Computed values

α-cristobalite SiO2(101) at a coverage of 4.9 Cl nm⁻², reaction Cl* + HfCp(NMe2)3 → NMe2* + Hf(C5H5)Cl(NMe2)2 (HfCp(NMe2)3 = (cyclopentadienyl)tris(dimethylamido)hafnium), 1.63 nm² cell, gas at 10 Pa
functional: transition-state theory on HSE06-D3(BJ)//r2SCAN+rVV10
remark: r2SCAN+rVV10 missed its lab check on sticking probabilities; a lower path may exist
log10 of the net rate per site in s⁻¹ at 150 °C, ignoring competing reactions: -7.9
log10 of the net rate per site in s⁻¹ at 250 °C, ignoring competing reactions: -7.1
log10 of the net rate per site in s⁻¹ at 350 °C, ignoring competing reactions: -6.6
log10 of the net rate per site in s⁻¹ at 450 °C, ignoring competing reactions: -6.2

amorphous HfO2 with 6.7 F per nm², tricarbonyl(2,3-dimethylbutadiene)ruthenium adsorbed, 1.19 nm² cell
functional: transition-state theory on optB88-vdW//r2SCAN+rVV10
remark: not checked against measurements; one patch of a glass that a learned potential made; the slab has a lower form
Arrhenius activation energy Ea,des for desorption of the intact molecule, T = 250 °C: 1.10 eV
150 °C rate constant for desorption as the intact molecule, as log10(k/s⁻¹): 5.7
250 °C rate constant for desorption as the intact molecule, as log10(k/s⁻¹): 8.3
350 °C rate constant for desorption as the intact molecule, as log10(k/s⁻¹): 10.0
450 °C rate constant for desorption as the intact molecule, as log10(k/s⁻¹): 11.2

bare W(110) surface, WF6 adsorbed on a full inhibitor layer of acetic acid (bound by AcOH → C2H3O2* + ½ H2; 7.4 per nm²), less one molecule per cell,, 1.48 nm² cell
functional: transition-state theory on optB88-vdW//r2SCAN+rVV10
remark: not checked against measurements; the adsorbed precursor is ionized, so this holds only at about one per cell; with estimated vibrations
Arrhenius activation energy Ea,des for desorption of the intact molecule, T = 400 °C: 0.99 eV
250 °C rate constant for desorption as the intact molecule, as log10(k/s⁻¹): 5.9
400 °C rate constant for desorption as the intact molecule, as log10(k/s⁻¹): 8.0
550 °C rate constant for desorption as the intact molecule, as log10(k/s⁻¹): 9.4

a-Si3N4 with 4.3 NH2/nm² and 4.3 NH/nm², reaction N-H* + MoCp2H2 → N-MoH(C5H5)2* + H2 (MoCp2H2 = bis(cyclopentadienyl)dihydridomolybdenum) at a full inhibitor layer of acetic acid (bound by AcOH + NH2* → C2H3O2* + NH3; 4.3 per nm²), 1.16 nm² cell, gas at 10 Pa
functional: transition-state theory on optB88-vdW//r2SCAN+rVV10
remark: not checked against measurements; a spectator ligand has slipped on or left its metal; an unconfirmed saddle; its edge-sharing tetrahedra may be unusually reactive; one patch of a glass that a learned potential made; the slab has a lower form; with estimated vibrations
Arrhenius activation energy at 250 °C, relative to the adsorbed state: 3.01 eV
common logarithm of the forward reaction rate coefficient (per second, from the adsorbed state) at 250 °C: -17.5
lg(k_rev/s⁻¹), T = 250 °C: 0.7
log10 of the reactive uptake coefficient at 250 °C: -25.7